Computed values

DFT (PBEsol) run on Ru in P63/mmc, randomly placed Ge atoms on Ru sites, 6.2 per 100 lattice sites finished: typical nearest-neighbour Ge–Ge separation = 3.61 Å, typical distance d(Ge–Ru) to the closest Ru atom = 2.62 Å, typical nearest-neighbour Ru–Ru separation = 2.60 Å